- shorted thin-film capacitor of wurtzite-structured Al0.67Sc0.33N(0001) with Ti-terminated TiN(111) as top and bottom electrodes, 8 cation planes thick, ordered alloy with zigzag chains of the rarer cation, rock-salt TiN strained to fit the film, abrupt single-domain model, with 1 N added for each outermost cation at its top interface, polarized away from the top interface: PBEsol with a finer k-mesh on r2SCAN+rVV10 geometries (remark: not checked against measurements; the electrode is strained by up to 5.6%; an electrode reconstructed; includes any change in the interface's reconstruction) energy relative to the stoichiometric interface (N2 reference at 0 K, uncorrected) -0.63 eV per N added